With PBEsol, we obtain for CsRb2Ir3Se6 (space group Cm) (remark: doubtful) a hole conductivity effective mass (directional harmonic mean) of 0.837 m0.
With PBEsol, we obtain for the barium lead telluride BaPb$_{2}$Te$_{3}$ (space group P$\bar{3}$m1) a hole conductivity effective mass (directional harmonic mean) of 0.264 m0, a G$_{H}$ of 21.73 GPa, a VRH Young's modulus of 55.12 GPa, a C11 of 66.46 GPa and a C12 of 18.45 GPa.
With rev-vdW-DF2, we obtain for Li$_{2}$ZnGeTe$_{4}$ (space group I$\bar{4}$2m) a hole conductivity effective mass (directional harmonic mean) of 0.247 m0.
With mBEEF, we obtain for the cesium calcium cadmium bromide Cs$_{2}$CaCdBr$_{6}$ (space group Fm$\bar{3}$m) (remark: doubtful) a hole conductivity effective mass (directional harmonic mean) of 1.531 m0.
Calculations on the francium potassium lutetium iodide Fr$_{2}$KLuI$_{6}$ (space group Fm$\bar{3}$m) with LDA (remark: doubtful) yield a hole conductivity effective mass (directional harmonic mean) of 1.007 m0.
With r²SCAN, we obtain for the strontium palladium hydride SrPdH$_{4}$ (space group Immm) a hole conductivity effective mass (directional harmonic mean) of 0.724 m0.
Calculations on the indium gallium antimonide InGa$_{4}$Sb$_{5}$ (space group I$\bar{4}$m2) with r²SCAN (remark: doubtful: the gap is so narrow that the bands may be inverted) yield a hole conductivity effective mass (directional harmonic mean) of 0.041 m0.
With PBEsol, we obtain for the lead aluminum hafnium selenide PbAl$_{2}$HfSe$_{6}$ (space group R$\bar{3}$) (remark: doubtful) a hole conductivity effective mass (directional harmonic mean) of 0.330 m0.
Calculations on CaZn$_{2}$SO$_{6}$ (space group R$\bar{3}$) with GAM (remark: doubtful) yield a hole conductivity effective mass (directional harmonic mean) of 3.880 m0.
With EV93, we obtain for K2NaAu3C6 (space group C2/m) a hole conductivity effective mass (directional harmonic mean) of 0.807 m0.
With N12, we obtain for the strontium calcium gold phosphide SrCaAuP (space group F$\bar{4}$3m) a hole conductivity effective mass (directional harmonic mean) of 0.134 m0, a G$_{H}$ of 30.73 GPa, a VRH Young's modulus of 77.01 GPa, a C11 of 117.3 GPa and a C12 of 19.31 GPa.
With r²SCAN, we obtain for BaSrZnMoO6 (space group F-43m) (remark: doubtful) a hole conductivity effective mass (directional harmonic mean) of 0.752 m0.
Calculations on the strontium calcium bismuth oxide SrCaBi$_{4}$O$_{8}$ (space group Cm) with LDA (remark: doubtful) yield a hole conductivity effective mass (directional harmonic mean) of 1.885 m0.
Calculations on the strontium vanadium palladium oxide SrV$_{2}$PdO$_{8}$ (space group P$\bar{3}$) with TASK yield a hole conductivity effective mass (directional harmonic mean) of 3.488 m0.
Calculations on MgGaAlS$_{2}$Te$_{2}$ (space group P1) with r²SCAN yield a hole conductivity effective mass (directional harmonic mean) of 1.146 m0 and a highest Gamma-point phonon wavenumber of the calculated cell of 420.4 cm-1.
Calculations on CuCNSe (space group R3m) with vdW-DF-cx yield a hole conductivity effective mass (directional harmonic mean) of 0.553 m0, a G$_{H}$ of 10.48 GPa, a VRH Young's modulus of 29.06 GPa, a C11 of 44.16 GPa and a C12 of 28.70 GPa.